Calculated properties

At the transition-state theory on rev-vdW-DF2//r²SCAN+rVV10 level, the reaction [C5H9O2]* + Ru(tmm)(CO)3 → [C5H9O2]Ru(tmm)(CO)2* + CO (Ru(tmm)(CO)3 = tricarbonyl(trimethylenemethane)ruthenium) at a full inhibitor layer of pivalic acid (bound by tBuCOOH + OH* → C5H9O2* + H2O; 2.8 per nm²), less one molecule per cell, on a-SiO₂ with a surface OH coverage of 4.1 per nm² (10 Pa gas pressure, 1.45 nm² cell) (remark: not checked against measurements; an unconfirmed saddle; one patch of a glass that a learned potential made; the slab has a lower form; with estimated vibrations) shows an Arrhenius activation energy of the reaction from the adsorbed state at 250 °C of 1.75 eV, a log10 of the rate constant from the adsorbed state in s⁻¹ at 250 °C of -4.0, a log k_b (base 10, backward reaction, s⁻¹) at 250 °C of 11.1 and a log10 of the probability of reaction per gas-surface collision at 250 °C of -16.5.